Simulation summary

wurtzite AlN (P63mc), C on N's site next to Ca on Al's site, charge -1, spin 1/2, about C3v symmetry, nucleus: Al with 4 N at 1.90 to 1.93 Å, 2.67 Å from the atom with the most spin / PBEsol on HSE06 geometries / ²⁷Al CQ: 3.86 MHz / N↑ − N↓ in the atom's Voronoi cell: 0.013 electrons
α-Al₂O₃ (R-3c), complex of a Ga dopant on an Al site and a Zr dopant on an Al site, charge 0, spin 1/2, about C1 symmetry, nucleus: Al with 6 O at 1.80 to 2.00 Å, 3.25 Å from the atom with the most spin / HSE06 (remark: this charge is never the stable one) / ²⁷Al CQ: -4.48 MHz / nuclear quadrupole coupling asymmetry η: 0.68 / N↑ − N↓ in the atom's Voronoi cell: 0.006 electrons / s-projected spin magnetization within the atom's PAW sphere: 0.002 electrons / spin-up minus spin-down p occupation in the atom's PAW sphere: 0.001 electrons / integrated d spin density inside the atomic PAW sphere: 0.002 electrons